Calculated properties

PBEsol run on Bi2Cs (space group Fd-3m), Sb-for-Bi substitution, dopant: Sb, 25% (remark: doubtful) finished: density of states within about 0.4 eV of the Fermi level = 0.591 states/eV per atom
PBEsol run on TaNbN2 (space group P-6m2), O substituting for N, 1 in 24 finished: density of states within about 0.4 eV of the Fermi level = 0.172 states/eV per atom
PW91 run on CsCl-type cobalt aluminide (remark: doubtful) finished: density of states within about 0.4 eV of the Fermi level = 0.451 states/eV per atom
r2SCAN run on Pd2SrAs2 (space group I4/mmm), Ag-for-Pd substitution, dopant: Ag, 10% finished: density of states within about 0.4 eV of the Fermi level = 0.382 states/eV per atom
PBEsol run on InMo6As (space group Pm-3), Hg-for-In substitution, substitution level 1/4 finished: density of states within about 0.4 eV of the Fermi level = 0.524 states/eV per atom
TPSS run on CeMg2Si2-type Pd2BaAs2, Sb-for-As substitution, dopant: Sb, 25% finished: density of states within about 0.4 eV of the Fermi level = 0.516 states/eV per atom
LDA run on NiPdGe (space group P4/nmm), neutral Pd vacancy, simulation box of 24 atoms finished: density of states within about 0.4 eV of the Fermi level = 0.267 states/eV per atom
PBEsol run on CSi7 (space group P-4m2), P-for-C substitution, substitution level 1/4 finished: density of states within about 0.4 eV of the Fermi level = 0.113 states/eV per atom
PBE run on Nb3WS7Se (space group P3m1), neutral W-on-Nb antisite (site 3 of 3), simulation box of 36 atoms (remark: doubtful) finished: density of states within about 0.4 eV of the Fermi level = 0.493 states/eV per atom
PBEsol run on NbTi2N3 (space group Immm) finished: density of states within about 0.4 eV of the Fermi level = 0.440 states/eV per atom
LAK run on alpha-zirconium, neutral interstitial N atom, simulation box of 36 atoms finished: density of states within about 0.4 eV of the Fermi level = 0.800 states/eV per atom
r2SCAN run on NbMoSe2Te2 (space group P-6m2), neutral Nb vacancy, 24-atom cell finished: density of states within about 0.4 eV of the Fermi level = 0.451 states/eV per atom
PBEsol run on Zn7Mo (space group Fm-3m), Al-for-Zn substitution (next to 12 Zn), substitution level 1/28 finished: density of states within about 0.4 eV of the Fermi level = 0.275 states/eV per atom
rSCAN run on PtTe (space group R-3m) finished: density of states within about 0.4 eV of the Fermi level = 0.443 states/eV per atom
r2SCAN run on AlCoAg (space group I4mm), neutral Ag vacancy, simulation box of 27 atoms finished: density of states within about 0.4 eV of the Fermi level = 0.564 states/eV per atom
PBE run on Nb8C7N (space group P-3m1) finished: density of states within about 0.4 eV of the Fermi level = 0.459 states/eV per atom, energy of mixing from NbN and NbC in the P63/mmc structure = -8.188 meV/atom
r2SCAN+SOC run on Ti4ZrHfN6 (space group C2/m) finished: density of states within about 0.4 eV of the Fermi level = 0.376 states/eV per atom
LDA run on InGaNAs (space group P3m1), neutral As vacancy, 36-atom cell finished: density of states within about 0.4 eV of the Fermi level = 0.112 states/eV per atom
PBE run on MoSiC2 (space group P3m1), neutral Si vacancy (site 2 of 2), 32-atom cell finished: density of states within about 0.4 eV of the Fermi level = 0.439 states/eV per atom
PBE run on AlAgLi2 (space group F-43m) finished: density of states within about 0.4 eV of the Fermi level = 0.328 states/eV per atom
PBE run on cubic tin monophosphide finished: density of states within about 0.4 eV of the Fermi level = 0.341 states/eV per atom
PBE run on A15 GaNb3, Al-for-Ga substitution, dopant: Al, 25% finished: density of states within about 0.4 eV of the Fermi level = 1.295 states/eV per atom
GFN1-xTB (tight binding) run on Si3CGe2 (space group Imm2), Ga substituting for Si (next to 2 C), under +1.6% of biaxial strain in the (001) plane (on the ordered crystal's own axes), 6.67% Ga finished: density of states within about 0.4 eV of the Fermi level = 0.109 states/eV per atom
PBEsol run on Ru2GaAl (space group P4/mmm), neutral Ru-on-Al antisite, 32-atom cell finished: density of states within about 0.4 eV of the Fermi level = 0.828 states/eV per atom